First-principles data

1. ordered WGe₀.₅Si₁.₅ (space group Amm2): LDA (VWN) (remark: doubtful) D(E) averaged from about 0.2 eV below to about 0.2 eV above EF 0.119 states/eV per atom
2. hcp Cu (space group P63/mmc), +1% biaxial strain in the (0001) plane: GGA-PBE D(E) averaged from about 0.2 eV below to about 0.2 eV above EF 0.325 states/eV per atom, ⟨vF⟩ 9.907 10⁵ m/s, ΔE vs. the undeformed cell 2.490 meV per atom, mean in-plane stress σ∥ (positive = tensile) 2.548 GPa
3. ordered W₀.₂₅Mo₀.₇₅N (space group P3̄m1), -0.75% uniaxial strain parallel to [0001]: revPBE D(E) averaged from about 0.2 eV below to about 0.2 eV above EF 0.368 states/eV per atom
4. NbO2 (space group Fm-3m): GGA-PBE D(E) averaged from about 0.2 eV below to about 0.2 eV above EF 1.143 states/eV per atom, ⟨vF⟩ 1.937 10⁵ m/s
5. Cu6AlPb (space group Pmm2): optB88-vdW D(E) averaged from about 0.2 eV below to about 0.2 eV above EF 0.294 states/eV per atom
6. Ti₂PBr (space group P6̄m2), -1% (0001) biaxial strain: LDA D(E) averaged from about 0.2 eV below to about 0.2 eV above EF 0.564 states/eV per atom, ⟨vF⟩ 2.366 10⁵ m/s
7. ordered CdSe₀.₂Te₀.₈ (space group I4/mmm): r²SCAN D(E) averaged from about 0.2 eV below to about 0.2 eV above EF 0.350 states/eV per atom
8. ZrTiGe₂Si₂ (space group F222): GGA-PBEsol D(E) averaged from about 0.2 eV below to about 0.2 eV above EF 0.367 states/eV per atom